DFT-HSE06 run on HgAuI3 (Cc, #9) finished: calculated bandgap energy = 2.53 eV
DFT-r2SCAN run on Mn2Rh2B (P4/mmm, #123) finished: net magnetic moment μ = 0.00 μB per atom
DFT-r2SCAN run on Zr2Hg3Ge2Te2 (I4/mmm) finished: net magnetic moment μ = 0.00 μB per atom
r²SCAN+U run on K2CoF4 (potassium tetrafluorocobaltate(II)) (I4/mmm, #139) finished: net magnetic moment μ = 0.43 μB per atom
DD-r²SCANH with spin-orbit coupling run on YAsOSe2 (P2/c, #13) finished: calculated bandgap energy = 1.10 eV
DFT-HSE06 run on Sn2Ge5Te2I10 (P-3m1, #164) finished: calculated minimum direct energy gap = 0.79 eV
DFT-r2SCAN run on MgHf2Hg3 (P4/mmm) finished: cell volume per atom = 20.4 Å³ per atom
r²SCAN+rVV10 run on CsHgI2Br (P4/mbm, #127), non-spin-polarized finished: mass density = 5.44 g/cc, atomisation energy per atom = 2.18 eV/atom
DFT-r2SCAN run on CaRuP (P4/nmm, #129) finished: modulus of rigidity = 39 GPa, elastic modulus = 89 GPa
DFT-r2SCAN run on NiAuGa2 (P-3m1) finished: modulus of rigidity = 24.5 GPa, elastic modulus = 69 GPa
DFT-r2SCAN run on K2TlFe3O6 (C2/m, #12) finished: ΔHf = -1.44 eV/atom
r²SCAN+rVV10 run on Hg2SO4 (P2/c) finished: bulk modulus K = 49 GPa
DFT-PBE run on SrLaTe2 (Pnma, #62) finished: calculated bandgap energy = 0.00 eV
DFT-r2SCAN run on NaAlGeO4 (Cmc21, #36) finished: cell volume per atom = 9.3 Å³ per atom
PBE0 run on Ca6Zr5TiF36 (C2/m, #12) finished: cell volume per atom = 19.2 Å³ per atom
r²SCAN+D3 run on CuSc2S3Cl (R-3m, #166) finished: net magnetic moment μ = 0.00 μB per atom
r²SCAN+rVV10 run on PbPtS3 (Pnma, #62) finished: ΔHf = -0.51 eV/atom
PBE0 run on Cs2CaCdH6 (Fm-3m, #225) finished: cell volume per atom = 17.6 Å³ per atom
DFT-HSE06 run on Ho2(BF4)3F3 (C2, #5) (remark: 4f levels left out) finished: calculated bandgap energy = 9.79 eV
DFT-r2SCAN run on CuFe2AuTe4 (I-42m, #121) finished: mass density = 6.84 g/cc, decomposition energy (negative if stable) = 22 meV atom⁻¹, atomisation energy per atom = 3.33 eV/atom
DFT-r2SCAN run on LiTbO2 (C2/m, #12) finished: mass density = 6.31 g/cc, decomposition energy (negative if stable) = 58 meV atom⁻¹
r²SCAN+U run on CoAsO4 (Pmn21, #31) finished: mass density = 5.02 g/cc, decomposition energy (negative if stable) = 130 meV atom⁻¹
r²SCAN+U run on CrMoF6 (P21/c, #14) finished: mass density = 4.25 g/cc, decomposition energy (negative if stable) = 15 meV atom⁻¹
DFT-r2SCAN run on Cu2GaAlS4 (Pmn21, #31) finished: ΔHf = -0.83 eV/atom